Calculated properties

| Formula | Symmetry | Case | Functional | Remark | Result |
|---|---|---|---|---|---|
| reaction Cu(hfac)(cod)* → Cu(cod)* + hfac* on Al-terminated θ-CuAl2(001) precovered with 21.9 Cu per nm² | - | 1.83 nm² cell, cod: 1,5-cyclooctadiene, hfac: hexafluoroacetylacetonate | r2SCAN+rVV10//rev-vdW-DF2 | the same calculation in rev-vdW-DF2 missed its lab check on clean surfaces' barriers; the saddle has no imaginary mode on a rigid slab; the surface itself rearranges; counts from the reactant's rearranged layer; the layer is metastable; an earlier saddle may be higher; the top lies below the separated reactants or products | energy of the activated complex relative to the reactant in the gas phase -2.76 eV |
| a-InGaZnO (In:Ga:Zn = 2:1:3) | - | O atom (bonded to 2 In, 1 Ga and 2 Zn; 3.19 Å from the defect) at an O vacancy with one H 2.6 Å away (charge -1; as H on metal; the missing O was bonded to 3 In and 1 Zn; the metals nearest to the vacant site are In at 1.8 Å, Zn at 2.3 Å, In at 2.3 Å, In at 2.6 Å and Zn at 2.8 Å) | r²SCAN | not checked against measurements; a learned potential made the glass; it may ionize in a larger cell; metals trap two of the electrons, and in HSE06 such forms are almost never as stable as charge +1; without the cell's charged background, about 0.2 eV higher per unit of positive charge; with the core hole its sign may differ | initial-state ΔBE(O 1s) vs. the O mean in the defect-free film 0.14 eV; initial-state O 1s core-level shift (CLS) from the same atom's binding energy in the pristine structure -0.07 eV |
| the aqueous cleavage of the Si-Ge bond of Si(SiH3)2(OH)-GeH3 (a cluster model of SiGe) by OH⁻ | - | 3 further explicit waters, etchant at 1 mol/L, associative path | LC-ωPBE-D3(BJ)/SMD//B3LYP-D4 | this method missed its lab check | reactant-complex free energy at 25 °C, referenced to the free reactants -12.9 kJ mol⁻¹; Gibbs free energy difference ΔG at 25 °C of transition state 1 (Si-O formation accompanied by H transfer) with respect to the sum of the isolated reactants 36.6 kJ mol⁻¹; ΔG for forming the first intermediate, an adduct, from the separate reactants at 25 °C 20.1 kJ mol⁻¹; ΔG(separated reactants → Int2) at 25 °C, with the bond cleaved and a new substituent on the central atom 3.1 kJ mol⁻¹; ΔG(TS3, H transfer) vs. separated reactants at 25 °C 14.4 kJ mol⁻¹; free energy of the product complex with respect to the isolated reactants at 25 °C -70.3 kJ mol⁻¹ |
| surface reaction CH3OH* → CH2OH* + H* over Mo(110) in the presence of 2.3 adsorbed acac groups per nm² | - | 1.75 nm² cell, acac: acetylacetonate | harmonic transition-state theory on optB88-vdW//rev-vdW-DF2 | the same calculation in rev-vdW-DF2 missed its lab check on clean surfaces' barriers; the layer has a lower arrangement that the search missed; the barrier may be too high, as the path starts above the reactants' lowest state; any barrier to entering the layer is left out | log10(s_r) at 300 °C, with s_r the reactive sticking coefficient without blocking by the layer -7.2 |
| amorphous Ga-Zn oxide (Ga:Zn = 1:2) | - | O atom (bonded to 1 Ga and 3 Zn at 1.87 to 2.12 Å), defect-free, quenched sample 4 | HSE06 on r2SCAN geometries | such values missed their lab check; a learned potential made the glass; the sign means little, as η is near 1 | C_Q(¹⁷O) 5.46 MHz |
| H-terminated Si(001)-(2×1) | - | band of the bend of SiH bonded to three Si (the higher in wavenumber of 2 such; one mode per cell) at the reacting site after the step BH3(g) + H* → BH2* + H2(g) (at a surface Ge atom next to Si), 2.4 nm² surface cell | r2SCAN+rVV10 | not checked against measurements; the product may have lower forms | absolute IR intensity A per cell (E-field perpendicular to the surface) 0.2 km/mol |
| C1 N1 Ti2 | I41/amd | Cd on the Ti site (Cd_Ti), alloy with ordered site occupancies | RPBE on r2SCAN geometries | not checked against measurements | solution energy of Cd relative to bulk Cd and bulk Ti 6.51 eV |
| monoclinic HfO2 | P21/c | Nb on the Hf site neighboring an O monovacancy (Nb_Hf–V_O), charge -3, spin 1, on the O site with 3 Hf at a mean 2.08 Å, about C1 symmetry, nucleus: O with 2 Hf at 1.98 to 2.05 Å and 1 Nb at 2.17 Å, 2.17 Å from the atom with the most spin | DD-PBE0 on HSE06 geometries | the ground state is unsure | ¹⁷O Fermi contact term 2.89 MHz; ¹⁷O anisotropic hfi parameter (A∥ − a)/2 0.95 MHz; e²qQ/h for ¹⁷O -1.33 MHz; atomic spin population (Voronoi partitioning) 0.055 electrons |
| the gas-phase reaction Ru(cyclo[CHCHCHCHN])(EtCp) + SiF(OSiH3)3 → Ru(cyclo[CHCHCHCHN])F + Si(OSiH3)3(cyclo[C(CH2CH3)CHCHCHCH]) | - | second reactant: a molecular model of a fluoride; surface modeled: silica | PBE0-D3(BJ)//ωB97X-D3(BJ) | not checked against measurements; the saddle lies below the separated products | activation enthalpy at 298 K relative to the separated reactants on the singlet surface 275.8 kJ mol⁻¹ |
| zinc-blende AlP | - | Pt interstitial (Pt_i) | r²SCAN | - | nearest-neighbour Pt–P distance, charge state +2 2.20 Å; nearest-neighbour Pt–P distance, charge state +1 2.32 Å |
| α-cristobalite SiO2(101) surface with 4.9 single silanol groups/nm² | - | reaction O-H* + O-AlMe(OiPr)* → (O)2Al(OiPr)* + CH4 (later ligand exchange; following O-H* + AlMe2(OiPr) → O-AlMe(OiPr)* + CH4; the grafted Al is bonded to one O and one OH of the surface), cell area 1.63 nm² | transition-state theory on r2SCAN+rVV10 | this method missed its lab check on barriers | log10 of the first-order rate constant for barrier crossing in 1/s at 100 °C 3.1; log10 of the first-order rate constant for barrier crossing in 1/s at 200 °C 5.1; log10 of the first-order rate constant for barrier crossing in 1/s at 300 °C 6.4; log10 of the first-order rate constant for barrier crossing in 1/s at 400 °C 7.4 |
| amorphous In-Ga-Zn oxide (In:Ga:Zn = 1:2:1) | - | O atom (of a hydroxyl; neighbours Ga at 1.93 Å (which has 5 O), Ga at 1.93 Å (4 O); H at 0.970 Å; 0.97 Å from the defect) at interstitial H (charge +1; as a hydroxyl; nearest metals Ga at 2.5 Å, Ga at 2.5 Å, Zn at 2.9 Å, In at 3.0 Å and In at 4.0 Å) | HSE06 on r2SCAN geometries | such values missed their lab check; a learned potential made the glass; includes a lasting rearrangement of the glass | C_Q(¹⁷O) 7.69 MHz; quadrupole asymmetry parameter η 0.77 |
| reaction Ir(C2H4)2(Cp)* → Ir(C2H4)(Cp)* + C2H4* on Ir(211) precovered with 7.7 O per nm² | - | supercell area of 1.82 nm² | r2SCAN+rVV10//rev-vdW-DF2 | the same calculation in rev-vdW-DF2 missed its lab check on clean surfaces' barriers; the clean surface was searched harder than the layer; it binds differently on the clean surface; the clean surface's value is doubtful | difference in gas-referenced transition-state energy between the covered and clean surfaces (covered − clean) 3.91 eV |
| Si dangling bond (backed by two Si and one O) with added NH2 near the interface of SiO2 on Si0.75Ge0.25(001) strained to Si | - | distance from interface 2 into the Si0.75Ge0.25: 0.8 Å | HISS | one site in one model; the site was built around H, so may be tight; a lower structure may be missing; its depth differs with its charge; not checked against measurements | passivation reaction energy (negative = exothermic) with N2 and H2 molecules as reservoirs, E_F at mid-gap of Si0.75Ge0.25 -1.74 eV; defect passivation reaction energy from NH3 evolving 1/2 H2, exothermic negative, E_F at midgap of Si0.75Ge0.25 -0.52 eV |
| amorphous HfO2 between TiN(001) electrodes | - | Hf atom (bonded to 6 O at 2.01 to 2.78 Å, 1 F at 2.14 Å and 1 N at 2.73 Å; bonded to the added F; 2.8 Å into the amorphous HfO2 from the electrode's outer plane) at F on O's site (2.0 Å into the amorphous HfO2 from the electrode's outer plane) in a stack | r2SCAN ΔSCF | atoms' shifts narrowly missed their lab check; one small model of the interface; the stack has a lower, rebuilt form; a final state screened by an electron from the metal, up to 1 eV under the poorly screened one; the oxide's binding energies are probably too high | E_B^F(Hf 4f, solid) − E_B^V(Hf 4f, HfF4 gas) -7.68 eV |
| the gas-phase abstraction Ir(Me-amd)(CO)2 + NH2 → Ir(CH3NC(CH3)NCH2)(CO)2 + NH3 | - | Me-amd: N,N'-dimethylacetamidinate | transition-state theory with Eckart tunneling on ωB97M-V//ωB97X-D3(BJ) | not checked against measurements; overstated, as the saddle lies below the reactants | log10 of the bimolecular rate constant in cm³/(molecule·s) at 100 °C (high-pressure limit) -13.6; log10 of the bimolecular rate constant in cm³/(molecule·s) at 200 °C (high-pressure limit) -13.8; log10 of the bimolecular rate constant in cm³/(molecule·s) at 300 °C (high-pressure limit) -13.9; log10 of the bimolecular rate constant in cm³/(molecule·s) at 400 °C (high-pressure limit) -13.9 |
| V_O–S complex near the a-Al2O3/a-In3GaZn2O8 interface | - | 0.4 Å deep in a-Al2O3, measured from interface 1 | r²SCAN | one site in one model; a metastable level in HSE06; the glass itself may hold the carrier; the passivant doesn't stay bonded at the defect; includes a wider rearrangement of the stack; its depth differs with its charge; the same calculation in HSE06 missed its lab check | (+6/+5) charge transition level above the a-In3GaZn2O8 VBM 0.32 eV |
| GaN(0001)–HfO2 interface structure | - | Hf atom (bonded to 4 O at 2.04 to 2.15 Å and 2 N at 2.37 to 2.41 Å; 3.1 Å from the defect's centre; 0.9 Å into the amorphous HfO2 from the interface at the N face (000-1) of GaN) at an N dangling bond (backed by three Ga) (charge 0; spin moment 1 μB; 1.2 Å into the GaN from the interface at the N face (000-1) of GaN) in a stack | r2SCAN ΔSCF on HSE06 geometries | atoms' shifts narrowly missed their lab check; one small model of the interface; the mean of any spin-split line; the frozen core made Hf's shifts 21% too large in test molecules | Hf 4f XPS peak shift toward higher binding energy from the average position inside the amorphous HfO2 before the defect is introduced 0.13 eV |
| zinc-blende GaP | F-43m | P monovacancy (V_P), total magnetic moment 0 μB for q = +1 and 1 μB for q = 0 | HSE06 | one charge is never the lowest (negative U) | ε(0/+) − E_v 1.30 eV; donor ionization energy (0/+) 0.96 eV |
| zinc-blende-structure ZnS(110), clean | - | etch step *Zn + *SH + HCl(g) → *Zn-Cl + H2S(g) (HCl turning SH into H2S; once the site has reacted with 1 HCl), 1.22 nm² supercell | RPBE//r2SCAN+rVV10 | not checked against measurements; a better way to the gas may need less; the product is barely a minimum | desorption energy of the product molecule -0.47 eV |
| non-crystalline In-Zn oxide of metal composition In:Zn = 1:3 | - | O atom (bonded to 4 Zn; 2.52 Å from the defect) at interstitial H (charge -1; as H on metal; nearest metals Zn at 1.5 Å, Zn at 1.8 Å, Zn at 2.1 Å, Zn at 2.7 Å and Zn at 3.1 Å) | HSE06 on r2SCAN geometries | such values missed their lab check; a learned potential made the glass; usually not the lowest form at this charge | C_Q(¹⁷O) 2.16 MHz |
| Ni2Si | Pnma | Li migration by the vacancy mechanism, on Ni's site, paired with a vacancy of Ni, axes b < a < c, rich limits set by the pure elements or spontaneous vacancies, ignoring other compounds | PBEsol on r2SCAN geometries | the same calculation in r2SCAN missed its lab check; diffusion in real samples may be far faster | activation energy of diffusion with equilibrium vacancies, Ni-rich 2.57 eV; activation energy of diffusion with equilibrium vacancies, Si-rich 1.64 eV |
| β-Ga2O3 | - | N on the O site neighboring a Ga monovacancy (N_O–V_Ga), Ga site with 4 O neighbours at a mean 1.84 Å and O site with 3 Ga neighbours at a mean 1.87 Å, magnetic moment 0 μ_B at q = -2 and 1 μ_B at q = -3 | r²SCAN | one charge is never the lowest (negative U); a lower electronic state was found; the pair isn't bound at some charges; one vibration describes it poorly; from an extrapolated curve; such values missed their lab check | dimensionless Huang–Rhys coupling constant S for the defect relaxing in charge state -3 from its charge -2 geometry 110 |
| clean Nb(110) | - | ordered monolayer of the thiol C4H10S (R-SH → RS* + ½ H2, R = butyl), surface density 4.34 molecules per nm², 1 in each cell | rev-vdW-DF2 | - | number of gauche defects in the tails 0 per cell; average number of bonds to the surface 4 per molecule; mean bond length between adsorbate S and surface Nb 2.59 Å |